{"compound": "CrTiN2", "space_group": "P-3m1", "system": "biaxial ε∥ = -0.5%, (0001) plane", "method": "PET-OMat-S (machine-learned potential)", "V/N [Å3/atom]": 9.2}
{"compound": "Mn2ZnTe3", "space_group": "P-3m1", "method": "HSEsol", "computed E_gap [eV]": 0.00}
{"compound": "antifluorite Na2Te", "system": "uniaxially strained by +1.6% along [111]", "method": "PBE+D3(BJ)", "computed Eg (direct) [eV]": 2.110}
{"compound": "NbKSe3", "space_group": "R3m", "method": "r²SCAN", "formation energy per atom [eV atom⁻¹]": -0.98}
{"compound": "In2GaPSb2", "space_group": "Imm2", "method": "GGA-PBE", "formation energy per atom [eV atom⁻¹]": -0.13}
{"compound": "InGa2AlS6", "space_group": "Cm", "method": "MACE-MPA-0+D3(BJ) (machine-learned potential)", "remark": "without LO-TO splitting", "highest optical phonon frequency at Γ [cm^-1]": 371}
{"compound": "Sc2BiTiO6", "space_group": "R3", "system": "using the TiBiFe2O6 cell parameters", "method": "GGA-PBEsol", "largest local magnetic moment (spin contribution) [Bohr magnetons]": 0.208}
{"compound": "NbTi2ZrO8", "space_group": "P-1", "method": "SevenNet-0 (machine-learned potential)", "formation energy per atom [eV atom⁻¹]": -2.97}